| formula | symmetry | theory | remark | mixing enthalpy with respect to P21/m NiAuBi3 and P21/m NiPtBi3 [meV atom⁻¹] |
|---|---|---|---|---|
| Ni2PtAuBi6 | Pm, #6 | DFT-LDA | doubtful: it includes the strain energy of another functional's geometry | -3.806 |